DFT results

When ZrNiGe [Pnma, #62] is calculated with r2SCAN, the shear modulus is 90 GPa and the Young's modulus is 229 GPa.
When the (11-22) facet of CaAs [P-62m, #189] is calculated with r2SCAN, the surface energy is 0.82 J/m².
We ran r2SCAN on Lu5Pd2Cu2 [I4/mmm, #139] and found that its volume is 20.9 Å³ per atom.
We ran r2SCAN on Ba11PbBi8Te4O36 [P1, #1] and found that its volume is 16.5 Å³ per atom.